AM05 run on Ir1 La1 Si3 (space group I4mm), biaxial ε∥ = -0.75%, (110) plane finished: average DOS within approximately ±0.2 eV of the Fermi level = 0.323 states/eV per atom, ΔE vs. the undeformed cell = 1.608 meV/atom, average in-plane normal stress (+ tensile, − compressive) = -1.892 GPa
r2SCAN run on WBiI (space group P-6m2), at 4 GPa finished: average DOS within approximately ±0.2 eV of the Fermi level = 0.837 states/eV per atom
r2SCAN run on HfZr3C3N (space group R3m), +2.4% biaxial strain in the (0001) plane finished: average DOS within approximately ±0.2 eV of the Fermi level = 0.144 states/eV per atom, ΔE vs. the undeformed cell = 23.49 meV/atom, average in-plane normal stress (+ tensile, − compressive) = 12.12 GPa
LDA run on Hf2 S3 Te3, nanosheet finished: average DOS within approximately ±0.2 eV of the Fermi level = 0.232 states/eV per atom
WC run on TaVS5 (space group I4mm), at 4 GPa finished: average DOS within approximately ±0.2 eV of the Fermi level = 0.526 states/eV per atom
WC run on Fe2 S1 Te1, nanosheet, +2.4% in-plane uniaxial strain perpendicular to the shortest lattice vector finished: average DOS within approximately ±0.2 eV of the Fermi level = 0.714 states/eV per atom
PBEsol run on Ge3 Ni4 Si1 (space group Pm), +2% axial strain in the [010] direction finished: average DOS within approximately ±0.2 eV of the Fermi level = 0.271 states/eV per atom, ΔE vs. the undeformed cell = 1.942 meV/atom, uniaxial tensile stress (negative in compression) = 2.064 GPa
vdW-DF-cx run on Bi1 I1 (space group P63/mmc) finished: average DOS within approximately ±0.2 eV of the Fermi level = 1.022 states/eV per atom, ⟨vF⟩ = 4.786 10⁵ m/s